Calculated properties

TaNb3N4 (space group P-6m2), neutral Nb vacancy (site 2 of 2), 32-atom cell
functional: r²SCAN
near-Fermi-level density of states (DOS, window half-width ≈ 0.4 eV): 0.266 states/eV per atom

Zr4C3N (space group Pm-3m), neutral C-on-N antisite, 32-atom cell
functional: r²SCAN
near-Fermi-level density of states (DOS, window half-width ≈ 0.4 eV): 0.184 states/eV per atom

ordered Hf0.5Zr0.5C (space group R-3m, No. 166), neutral missing Hf atom (V_{Hf}), 28-atom supercell
functional: optB86b-vdW
near-Fermi-level density of states (DOS, window half-width ≈ 0.4 eV): 0.301 states/eV per atom

rock salt HfN (space group Fm-3m, No. 225)
functional: GGA-PBEsol
near-Fermi-level density of states (DOS, window half-width ≈ 0.4 eV): 0.301 states/eV per atom